ωB97M-V//r²SCAN+rVV10 run on AlMe3 adsorbed on bare amorphous InGaZnO4, coverage 0.86 per nm², intact (remark: not checked against measurements; one small patch, and a learned potential made the glass; counts from the monomer, though the vapour can be largely dimers; at best metastable, as a reacted form is lower in r2SCAN+rVV10) finished: energy of adsorption, negative when adsorption is favorable = -2.43 eV
ωB97M-V//r²SCAN+rVV10 run on amorphous SiO2 with 4.1 OH per nm², reaction [C2H3O2]* + HfCp2Cl2 → Cl* + [C2H3O2]Hf(C5H5)2Cl (HfCp2Cl2 = dichlorobis(cyclopentadienyl)hafnium) at a full inhibitor layer of acetic acid (bound by AcOH + OH* → C2H3O2* + H2O; 3.4 per nm²), 1.45 nm² cell (remark: not checked against measurements; a spectator ligand has slipped on or left its metal; one patch of a glass that a learned potential made; the slab has a lower form) finished: reaction energy before product desorption, relative to the separated reactants = 0.26 eV